Calculated properties

At the RPBE on r2SCAN+rVV10 geometries level, a shorted metal-ferroelectric-metal structure of Pca2_1 HfO2(001) with Ti-terminated TiN(111) as top and bottom electrodes (8 cation planes thick, rock-salt TiN strained to fit the film, abrupt single-domain model, polarization counted from cubic fluorite, with 1/2 O added for each outermost cation at its top interface, polarized away from the top interface) (remark: not checked against measurements; includes any change in the interface's reconstruction) shows an uncorrected ΔEox (stoichiometric → oxidised interface, vs. O2 at 0 K) of -4.86 eV per O added.